Simulation summary

When MgZn₅S₃Te₃ (P3m1, #156) is calculated with GGA-PBEsol, the electron effective mass is 0.13 m_0.
When C₂₂H₁₈B₂ (P2₁/c, #14) (under 8 GPa pressure) is calculated with HSE06+D3, the electron effective mass is 1.21 m_0.
When C₄H₈N₂O₂Se (P1̄, #2) (under 1.5 GPa pressure) is calculated with rVV10 (remark: doubtful), the electron effective mass is 3.17 m_0.
We ran DFT-LDA on rhombohedral Se (R3̄, #148) (under 3 GPa pressure) and found that its electron effective mass is 0.27 m_0.
When ZrP₂O₆F₂ (P3̄m1, #164) is calculated with rev-vdW-DF2 (remark: doubtful), the electron effective mass is 1.08 m_0.
We ran r²SCAN on baddeleyite-type TiO2 (P21/c) (+3% uniaxial strain along [010]) and found that its electron effective mass is 1.59 m_0. As measured, unstrained TiO2 (anatase, I41/amd) has an electron mass of 1 m_e (single crystal).
We ran rVV10 on C₆H₆N₄O₂ (P1̄, #2) (+1.5% equibiaxial strain in (001)) (remark: doubtful) and found that its electron effective mass is 3.17 m_0.
We ran rVV10 on C₉H₉ClO₃ (P2₁, #4) (remark: doubtful) and found that its electron effective mass is 6.16 m_0.
We ran GGA-PBEsol on KCdInCl₆ (P312, #149) and found that its electron effective mass is 0.57 m_0.
When C7H6BrN3O4S2 (P1) is calculated with DFT-LDA (remark: doubtful), the electron effective mass is 4.15 m_0.
We ran BEEF-vdW on NaHSe (P21/m) and found that its electron effective mass is 0.28 m_0.
We ran HSE06+D3 on CO2-III (Cmce) (at 4 GPa) and found that its electron effective mass is 0.94 m_0.